Crystal  Symmetry  System  Functional  Remark  Isotropic ⁹¹Zr hyperfine coupling a [MHz]
monoclinic ZrO2  P21/c  Sc–Cl defect pair (Sc_Zr–Cl_O), charge -1, spin 1/2, on the O site with 3 Zr at a mean 2.09 Å, about C1 symmetry, nucleus: Zr with 7 O at 2.03 to 2.30 Å, 4.0 Å from the atom with the most spin  PBEsol on HSE06 geometries  hardly checked against measurements for such a metal; much of the isotropic part may be the PAW potential's error; the isotropic part is numerically unsure by about 3 MHz; the orbital term is left out, and may be large; the isotropic part lacks core polarization  5.06